- Mg4ZnS5 (space group R3m): DFT (r2SCAN) atomic volume 22 A^3/atom
- Mo2Co (space group I4/mcm): DFT (r2SCAN) atomic volume 14 A^3/atom
- GaAl₂P₃ (space group No. 156), uniaxially strained by +2% along [0001]: rSCAN atomic volume 21 A^3/atom
- Ba₂CuSe₃ (space group No. 71): hybrid DFT (HSE06) atomic volume 30 A^3/atom